HSE06//r²SCAN+rVV10 run on hydroxylated α-Al2O3(0001), with 15.3 bridging OH per nm², after adsorbing 2.9 HCl per nm², reaction HCl(g) → HCl(surface, split or whole), 1.37 nm² cell (remark: not checked against measurements) finished: mean ΔE_rxn from zero up to this coverage = -0.55 eV, mean differential reaction energy over the coverage step from 1.5 per nm² to this coverage = -0.40 eV
rev-vdW-DF2 run on Sc(CH3NC(CH3)NCH2)(Me-amd)2 adsorbed on Al/Sc-terminated Al3Sc(111), Me-amd: N,N'-dimethylacetamidinate finished: net charge of the adsorbed species by Bader analysis = -1.18 e, ΔΦ (after minus before adsorption) at one adsorbate per 2.03 nm² = -1.34 eV, wavenumber of the stiffest harmonic adsorbate mode = 3061 cm^-1
transition-state theory on RPBE with r²SCAN+rVV10's prefactor run on one Ag adatom at the triangular-microfaceted B step of the Cu(111) surface (remark: the same calculation in r2SCAN+rVV10 missed its lab check on barriers; the prefactor is assumed, and may be tenfold off) finished: push-out rate per path for descending the step at 25 °C = 1.3e+06 s⁻¹, push-out rate per path for descending the step at 100 °C = 2e+07 s⁻¹, push-out rate per path for descending the step at 250 °C = 4.7e+08 s⁻¹, push-out rate per path for descending the step at 400 °C = 2.7e+09 s⁻¹
HSE06 run on two H trapped at one O vacancy in amorphous In–Ga–Zn–O with an In:Ga:Zn cation ratio of 1:3:2, per-site values, averaged (remark: a learned potential made the glass; not checked against measurements) finished: reaction energy (eV/H) for vacancy filling from gaseous H2, empty q = 0, filled q = 0, Fermi level pinned at the CBM, negative = favorable = 0.27 eV, reaction energy (eV/H) for vacancy filling from gaseous H2, empty q = +2, filled q = 0, Fermi level pinned at the CBM, negative = favorable = -0.03 eV
r²SCAN+rVV10 on rescaled r²SCAN geometries run on rhodium aluminide (space group Pm-3m, No. 221), bound O–vacancy pair, with the vacancy on the Al site,, O coordinated by 4 Al and 1 Rh, one Rh displaced from its site onto the Al sublattice, vacancy formation energy included, O referenced to O2 gas and removed Al to elemental Al (remark: not checked against measurements) finished: solution energy without ZPE correction = 2.13 eV, ZPE-corrected solution energy (ZPE from r2SCAN) = 2.14 eV
r²SCAN+rVV10 run on otherwise H-covered Si0.5Ge0.5(001)-2×1, band of the Si-Si stretch of SiH3 bonded to Si (mixed with the motion of the slab's own bonds; 2 modes per cell) at the reacting site after the step Si2H6(g) → SiH3* + SiH3* (at the two atoms of one dimer (bare Si and bare Si)), 2.5 nm² cell (remark: the product may have lower forms) finished: bond length averaged over the stretching bonds = 2.333 Å, interatomic force constant along the bond axis, from the Cartesian Hessian = 9.2 eV/Å², weight of the assigned motion in the band = 68 %
r2SCAN run on Σ65 (740)[001] symmetric tilt grain boundary in fcc Ir finished: distance from the center of the largest interstitial hole to the nearest nucleus = 2.29 Å
ωB97M-V//ωB97X-D3(BJ) run on gaseous Nb(NtBu)Cl⁻, anion of: (tert-butylimido)chloroniobium (remark: a ground state's spin is unsure) finished: spin degeneracy of the electronic ground state = 4
r2SCAN run on amorphous InGaZnO4 with a low mass density of 5.24 g cm⁻³, Zn atom (bonded to 4 O; to 5 O without the defect; 2.33 Å from the defect) at an O vacancy holding one H (charge -1; as H on metal; the missing O was bonded to 2 In and 2 Zn; nearest metals Zn at 2.1 Å, In at 2.2 Å, In at 2.3 Å, Zn at 2.3 Å and Ga at 3.4 Å) (remark: not checked against measurements; a learned potential made the glass; it may ionize in a larger cell; metals trap two of the electrons, and in HSE06 such forms are almost never as stable as charge +1; without the cell's charged background, about 0.2 eV higher per unit of positive charge; with the core hole its sign may differ) finished: initial-state Zn 1s core-level shift (CLS) from the mean Zn binding energy in the defect-free film = 0.52 eV, Zn 1s binding energy shift in the initial-state approximation, relative to the same atom without the defect = 0.48 eV
CCSD(T)//PBE0-D3(BJ) run on gas-phase reaction Zn(iPr)2 → ZnH(iPr) + propene (remark: not checked against measurements) finished: Δ‡H at 298 K (one step) = 185.3 kJ mol⁻¹
PBEsol run on Sc-substituted AlN (layered hexagonal, no buckling allowed, 16.7 cation% Sc in total, packed plane by plane into adjoining basal planes), Al40Sc8N48 supercell, zero stress finished: lattice parameter a = 3.384 Å, c-axis lattice constant = 4.180 Å
HSE06-D3(BJ)//r²SCAN+rVV10 run on otherwise clean Si(001)-2×1, reaction Ga(CH3)2* → GaCH3* + CH3* (decomposition of an adsorbed fragment; the group's CH3 moves to a surface Si atom that is three or more bonds from its site, and its Ga atom bonds to a surface Si atom that is two bonds from its site) at the two atoms of one dimer (Si-Ga(CH3)2 and Si-CH3), 2.36 nm² cell (remark: not checked against measurements; a state with two lone dangling bonds may have a lower, spin-polarized form) finished: energy of the products relative to the reactants = -1.14 eV
PBEsol run on B2 nickel monoaluminide (space group Pm-3m, No. 221), Ti incorporated on the Ni sublattice (remark: not checked against measurements) finished: Ω_rel = 9.2 Å³, solute local moment = 0.0 Bohr magnetons, change in total magnetic moment due to the defect = 0.0 Bohr magnetons, formation energy sensitivity to equibiaxial tensile strain in the (001) plane, ∂E_form/∂ε = -69 meV/%, strain coefficient of the formation energy for uniaxial stress along [100], tension positive = -21 meV/%
r²SCAN-D4/SMD//B3LYP-D4 run on the aqueous cleavage of the Si-H bond of Si(OSiH3)3-H (a cluster model of silicon's native oxide) by NH2O⁻, 3 further explicit waters, etchant at 1 mol/L, associative path (remark: this method missed its lab check) finished: Δ‡G at 25 °C (greatest increase from the reactants or any preceding local minimum) = 38.5 kJ mol⁻¹, log10(k_Eyring/s⁻¹) per bond at 25 °C with 1 mol/L etchant = 6.0
ωB97M-V//ωB97X-D3(BJ) run on gas-phase ion-pair formation e⁻ + AlMe3(C2H4) → AlMe3⁻ + C2H4⁺ + e⁻ (remark: not checked against measurements) finished: thermochemical onset at 0 K = 10.73 eV
r²SCAN+rVV10 run on vacuum-separated Hf0.5Zr0.5O2 (111) slab containing 5 cation layers and constructed from the monoclinic structure (space group P21/c), alternating Hf/Zr layers, 1 substitution(s) of 2 Cl for one O per 49 Å² cell on each side (remark: not checked against measurements) finished: mean bond length of surface oxygen with 4 cation neighbours = 2.18 Å, average Bader charge on surface O atoms bonded to 4 cations = -1.35 e, avg. bond length of surface Cl (bound to 1 cation) = 2.47 Å, mean Bader charge on surface chlorine atoms coordinated to 1 cation = -0.68 e
rev-vdW-DF2 run on hydroxylated bixbyite In2O3(111), with 3.4 bridging OH per nm², band of the O-H stretch of OH bonded to two In (one mode per cell) at the reacting site before the step O-H* + SiMe3(NMe2) → O-SiMe3* + HNMe2, 1.8 nm² cell finished: bond length averaged over the stretching bonds = 0.973 Å
transition-state theory on r²SCAN+rVV10 run on W(110) (clean surface), reaction Mo(PhEt)2 → C16H19Mo* + H* (by C-H scission; Mo(PhEt)2 = bis(ethylbenzene)molybdenum) at a full inhibitor layer of aniline (bound by aniline → C6H6N* + ½ H2; 2.0 per nm²), 10 Pa gas pressure, 1.48 nm² cell (remark: not checked against measurements; a structure isn't fully relaxed; assumes that the H is carried off; with estimated vibrations) finished: log10 of the net turnover frequency in s⁻¹ at 150 °C, neglecting competing reactions = 4.2, log10 of the net turnover frequency in s⁻¹ at 250 °C, neglecting competing reactions = 4.1, log10 of the net turnover frequency in s⁻¹ at 350 °C, neglecting competing reactions = 4.1
r²SCAN+rVV10 run on a-HfF4, reaction Hf(PMe3)* + PMe3(g) → Hf(PMe3)2* at a top Hf atom (originally bonded to 6 F), 1.39 nm² slab cell (remark: not checked against measurements; a state may be metastable; one site of one small amorphous model) finished: ΔE_uptake of the ligand = -0.53 eV
r²SCAN+rVV10 run on a free-standing (110) film of 2 cation layers cut from tetragonal (P42/nmc) ZrO2, indexed on a 3.6 × 3.6 × 5.2 Å cell, bare, held to its symmetry (remark: not checked against measurements; keeps its phase only while its symmetry is held) finished: surface energy σ (mean of both faces) = 2.92 J/m², E_rel (reference: bulk monoclinic P21/c) = 2473.9 meV per cation, relative energy (vs. this slab's lowest-energy structure found) = 1156 meV per cation, absolute electrostatic potential energy difference between the vacuum regions on either side of the slab = 0.00 eV
HSE06 run on indium(III) phosphide, P vacancy, ground-state structure at each charge state q finished: Fermi level above E_V at which the stable charge state changes between +1 and -1, for a hydrostatic volume change of -1.5% = 1.005 eV, Fermi level above E_V at which the stable charge state changes between +1 and -1, for a hydrostatic volume change of +1.5% = 1.116 eV, charge transition level ε(+1/-1) relative to the VBM at -2% biaxial strain in the (001) plane, most favorable defect orientation = 0.784 eV, charge transition level ε(+1/-1) relative to the VBM at +2% biaxial strain in the (001) plane, most favorable defect orientation = 0.949 eV, Fermi level above E_V at which the stable charge state changes between +1 and -1, for the lowest-energy defect orientation at -1% strain under uniaxial stress along [110] = 0.980 eV, Fermi level above E_V at which the stable charge state changes between +1 and -1, for the lowest-energy defect orientation at +1% strain under uniaxial stress along [110] = 1.038 eV
ωB97M-V//ωB97X-D3(BJ) run on gas-phase dissociative ionization e⁻ + Hmmp → mmp⁺ (rearranged) + H + 2 e⁻, parent molecule: 1-methoxy-2-methyl-2-propanol, mmp: 1-methoxy-2-methyl-2-propoxyl radical finished: thermochemical onset at 0 K = 9.95 eV
rev-vdW-DF2//r²SCAN+rVV10 run on Mo(110) (clean surface), reaction HfCp2Cl2 → C10H9Cl2Hf* + H* (by C-H scission; HfCp2Cl2 = dichlorobis(cyclopentadienyl)hafnium), in-plane cell area 1.12 nm² (remark: r2SCAN+rVV10 missed its lab check on barriers; from a constrained structure, not a true saddle) finished: ΔE‡ relative to the separated reactants = -2.29 eV
r²SCAN+rVV10 run on one Na atom on a perfect, vacancy-free 1H-MoS2 ML sheet (freestanding), at the highest point of the minimum-energy path through the sheet finished: deformation energy, E_def, of the 2D sheet = 7.36 eV
binary-encounter-Bethe (BEB) theory on Hartree-Fock orbitals with an ωB97M-V threshold run on gaseous SeEtF, name: ethylfluoroselenium (remark: not checked against measurements) finished: 10 eV total electron ionisation (EI) cross-section = 0.228 Å², 12 eV total electron ionisation (EI) cross-section = 0.652 Å², 15 eV total electron ionisation (EI) cross-section = 1.50 Å², 20 eV total electron ionisation (EI) cross-section = 3.46 Å², 30 eV total electron ionisation (EI) cross-section = 6.57 Å², 50 eV total electron ionisation (EI) cross-section = 9.29 Å²
PBEsol run on CoAl (space group Pm-3m), free-standing 1.2 nm thick (110) film, 6 atomic layers, with 8.9 O atoms/nm² adsorbed in an ordered layer on the top face finished: relaxed d_1,2 (top layer = 1) = 2.051 Å, relaxed d_2,3 (top layer = 1) = 1.991 Å, relaxed d_3,4 (top layer = 1) = 1.998 Å
PBE0-D3(BJ)/SMD//B3LYP-D4 with 12 explicit outer waters run on the aqueous half-reaction [RuOF3(OH)(H2O)] + 2 H⁺ + 2 e⁻ ⇌ [RuF3(OH)(H2O)2] (remark: the method's mean absolute error on like measurements is 0.19 V; a closed shell was kept, though an open one is lower) finished: E° vs SHE = 1.75 V
rev-vdW-DF2 run on the reaction CF2* → CF* + F* on Ru(0001) precovered with 3.9 C per nm², 1.02 nm² cell (remark: the search may have missed a lower arrangement of the layer) finished: d(F–C) at the transition state for the bond being cleaved = 1.84 Å, TS imaginary mode frequency with a frozen slab (absolute value) = 287 cm^-1, total net Bader charge of the adsorbed species in the TS geometry = -0.64 e, ZPVE correction to the forward barrier height = -0.03 eV
rev-vdW-DF2 on r²SCAN+rVV10 geometries run on SiCO glass without hydrogen (carbon content 9 at.%, represented by Si42C10O64), one NO molecule, guest in the most stable position of one cell, its centre 2.91 Å from the nearest atom of the empty glass, nearest guest–host pair N–O at 2.97 Å (remark: not checked against measurements; the glass is a bond-switching model; the search can miss sites where the gas takes an electron or reacts) finished: solution energy E_sol (gas-phase reference, negative = bound) = -0.35 eV
ωB97M-V//ωB97X-D3(BJ) run on gaseous Cu(OAc)2, name: bis(acetato)copper finished: copper 3d content of the orbital containing the added electron in the rearranged negative ion = 63 %, oxygen 2p content of the orbital containing the added electron in the rearranged negative ion = 18 %, copper 4s content of the orbital containing the added electron in the rearranged negative ion = 16 %, excess-electron orbital RMS radius, rearranged anion = 1.4 Å
PBE0-D3(BJ)//ωB97X-D3(BJ) run on gaseous AlH(NEtMe2), name: (ethyldimethylamine)hydridoaluminium (remark: not checked against measurements) finished: vertical IP = 6.35 eV, adiabatic IE = 5.98 eV
r²SCAN+rVV10 run on AlN(0001), with NH2 on three in four of the top Al atoms and NH3 on the rest, 1.00 nm² cell (remark: the polar slab has an unscreened field) finished: HOMO level of the slab's upper half relative to vacuum = -5.17 eV, E_LUMO − E_vac for the upper half of the slab = -0.79 eV